compound; system; theory; remark; result
amorphous In-Ga-O with In:Ga = 1:2; "12 O atoms (those within 4 Å of the defect) at an O vacancy holding one H (charge +1; as H on metal; the missing O was bonded to 4 In; nearest metals In at 2.1 Å, In at 2.2 Å, In at 2.3 Å, Ga at 3.3 Å and In at 3.6 Å)"; r²SCAN; "not checked against measurements; a learned potential made the glass; without the cell's charged background, about 0.2 eV higher per unit of positive charge"; initial-state contribution to the mean oxygen 1s binding-energy shift from the same atoms in the absence of the defect 0.06 eV
amorphous Ga-Zn-O with Ga:Zn = 5:1; "9 non-hydroxyl O atoms (those within 4 Å of the defect) at interstitial H (charge -1; as a hydroxyl; nearest metals Ga at 2.5 Å, Ga at 2.6 Å, Ga at 2.6 Å, Ga at 2.7 Å and Ga at 2.8 Å)"; r²SCAN; "not checked against measurements; a learned potential made the glass; metals trap two of the electrons, and in HSE06 such forms are almost never as stable as charge +1; without the cell's charged background, about 0.2 eV higher per unit of positive charge"; initial-state contribution to the mean oxygen 1s binding-energy shift from the same atoms in the absence of the defect 0.15 eV
amorphous phase of In-Ga-Zn-O with 5:1:6 cation stoichiometry; "12 non-hydroxyl O atoms (those within 4 Å of the defect) at interstitial H (charge +1; as a hydroxyl; nearest metals Zn at 2.3 Å, In at 2.4 Å, In at 2.5 Å, Zn at 2.6 Å and In at 3.0 Å)"; r²SCAN; "not checked against measurements; a learned potential made the glass; without the cell's charged background, about 0.2 eV higher per unit of positive charge"; initial-state contribution to the mean oxygen 1s binding-energy shift from the same atoms in the absence of the defect 0.12 eV
low-density amorphous InGaZnO4 (5.24 g/cm³); "17 O atoms (those within 4 Å of the defect) at an O vacancy holding one H (charge -1; as H on metal; the missing O was bonded to 2 In and 1 Ga; nearest metals In at 1.6 Å, In at 2.0 Å, In at 2.9 Å, In at 3.5 Å and Ga at 3.5 Å)"; r²SCAN; "not checked against measurements; a learned potential made the glass; metals trap two of the electrons, and in HSE06 such forms are almost never as stable as charge +1; without the cell's charged background, about 0.2 eV higher per unit of positive charge"; initial-state contribution to the mean oxygen 1s binding-energy shift from the same atoms in the absence of the defect -0.19 eV
amorphous In-Ga-Zn oxide (In:Ga:Zn = 1:1:4); 84 O atoms, defect-free, quenched sample 3; r²SCAN; "not checked against measurements; a learned potential made the glass"; "initial-state ⟨ΔE_B⟩ for O 1s (7 sites coordinated by 1 In, 1 Ga and 2 Zn, relative to ⟨E_B⟩ of all O sites) 0.26 eV; mean initial-state O 1s core-level shift (CLS) of the 18 sites with 1 In and 3 Zn nearest neighbours, relative to the mean binding energy of all O sites -0.01 eV; average initial-state chemical shift in O 1s binding energy for the 14 sites that are 4-fold coordinated by zinc, referenced to the mean over all oxygen sites -0.06 eV"
amorphous HfO2 on amorphous Al2O3; model's 15 O atoms bonded to two Hf and one Al in the amorphous HfO2 in a stack; PBEsol on HSE06 geometries; "atoms' shifts narrowly missed their lab check; one small model of the interface"; "mean initial-state O 1s BE shift vs. the mean line inside the a-HfO2 -0.06 eV; minimum initial-state O 1s core-level shift relative to the mean line inside the amorphous HfO2 -0.45 eV; upper end of the range of initial-state O 1s binding-energy shifts from the average line inside the a-HfO2 0.24 eV"
amorphous phase of In-Ga-Zn-O with 2:1:2 cation stoichiometry; "17 non-hydroxyl O atoms (those within 4 Å of the defect) at an O vacancy holding two H (charge +2; as one H on metal and a hydroxyl; the missing O was bonded to 2 In, 1 Ga and 1 Zn; nearest metals Zn at 1.9 Å, In at 2.2 Å, Ga at 2.4 Å, In at 2.6 Å and Zn at 3.2 Å)"; r²SCAN; "not checked against measurements; a learned potential made the glass; without the cell's charged background, about 0.2 eV higher per unit of positive charge"; initial-state contribution to the mean oxygen 1s binding-energy shift from the same atoms in the absence of the defect 0.16 eV
amorphous In-Ga-O with In:Ga = 1:5; "12 O atoms (those within 4 Å of the defect) at an O vacancy (charge 0; the missing O was bonded to 3 Ga; nearest metals Ga at 1.4 Å, Ga at 1.5 Å, Ga at 2.3 Å, Ga at 2.7 Å and Ga at 3.4 Å)"; r²SCAN; "not checked against measurements; a learned potential made the glass; includes a lasting rearrangement of the glass"; initial-state contribution to the mean oxygen 1s binding-energy shift from the same atoms in the absence of the defect 0.12 eV
amorphous In-Zn-O with In:Zn = 1:3; 81 O atoms, undefected host, quenched structure no. 2; r²SCAN; "not checked against measurements; a learned potential made the glass"; "mean initial-state O 1s core-level shift (CLS) of the 3 sites with 2 In and 1 Zn nearest neighbours, relative to the mean binding energy of all O sites -0.47 eV; mean initial-state O 1s core-level shift (CLS) of the 17 sites with 2 In and 2 Zn nearest neighbours, relative to the mean binding energy of all O sites 0.12 eV; mean initial-state O 1s core-level shift (CLS) of the 5 sites with 3 In and 1 Zn nearest neighbours, relative to the mean binding energy of all O sites -0.07 eV; mean initial-state O 1s core-level shift (CLS) of the 30 sites with 1 In and 3 Zn nearest neighbours, relative to the mean binding energy of all O sites 0.04 eV; mean initial-state O 1s core-level shift (CLS) of the 7 sites with 1 In and 4 Zn nearest neighbours, relative to the mean binding energy of all O sites -0.11 eV; average initial-state chemical shift in O 1s binding energy for the 15 sites that are 4-fold coordinated by zinc, referenced to the mean over all oxygen sites -0.05 eV"
amorphous In-Ga-Zn oxide (In:Ga:Zn = 2:1:1); "11 O atoms (those within 4 Å of the defect) at an O vacancy (charge +2; the missing O was bonded to 2 In and 1 Ga; nearest metals In at 2.2 Å, Ga at 2.9 Å, Zn at 3.2 Å, In at 3.4 Å and Ga at 3.8 Å)"; r²SCAN; "not checked against measurements; a learned potential made the glass; without the cell's charged background, about 0.2 eV higher per unit of positive charge"; initial-state contribution to the mean oxygen 1s binding-energy shift from the same atoms in the absence of the defect -0.02 eV
amorphous HfO2 between TaN(001) electrodes; model's 11 O atoms bonded to three Hf and one Ta in the amorphous HfO2 in a stack; PBEsol on r²SCAN geometries; "atoms' shifts narrowly missed their lab check; one small model of the interface; the shift's zero is unsure by a few tenths of an eV"; "mean O 1s binding energy shift in the initial-state approximation, relative to the average binding energy in amorphous HfO2 at 3–5.5 Å from the metal 0.33 eV; lowest O 1s binding energy shift in the initial-state approximation, relative to the average binding energy in amorphous HfO2 at 3–5.5 Å from the metal -0.03 eV; O 1s ΔBE (initial state, max) vs. the a-HfO2 average at 3–5.5 Å from the metal 0.61 eV"
amorphous In-Ga-Zn oxide (In:Ga:Zn = 3:1:2); "11 O atoms (those within 4 Å of the defect) at interstitial H (charge -1; as H on metal; nearest metals Zn at 1.7 Å, In at 1.9 Å, In at 2.8 Å, Zn at 3.0 Å and Zn at 3.2 Å)"; r²SCAN; "not checked against measurements; a learned potential made the glass; usually not the lowest form at this charge; includes a lasting rearrangement of the glass; without the cell's charged background, about 0.2 eV higher per unit of positive charge"; initial-state contribution to the mean oxygen 1s binding-energy shift from the same atoms in the absence of the defect 0.01 eV